Computed values

Within LDA, a neutral missing carbon atom in orthorhombic CGe₂Si in Pmn2₁ (supercell of 32 atoms) is found to have a near-Fermi-level density of states (DOS, window half-width ≈ 0.4 eV) of 0.293 states/eV per atom.
A neutral missing rhenium atom in a sheet of MoReS₄ (supercell of 36 atoms) was studied in r²SCAN, where its near-Fermi-level density of states (DOS, window half-width ≈ 0.4 eV) equals 0.151 states/eV per atom.
Neutral antisite aluminum on the molybdenum sublattice in hexagonal Al₅Mo in P6₃22 (supercell of 48 atoms) was studied in LDA, where its near-Fermi-level density of states (DOS, window half-width ≈ 0.4 eV) equals 0.283 states/eV per atom.
Within WC, orthorhombic O₃RuSr in Imma is found to have a near-Fermi-level density of states (DOS, window half-width ≈ 0.4 eV) of 0.503 states/eV per atom, a spin polarization near the Fermi level of -21.39 % and a maximum site-projected spin moment of 1.256 Bohr magnetons. As measured, O3RuSr (perovskite, Pnma) has an ordered moment of 1.4 μB (for Ru, neutron diffraction).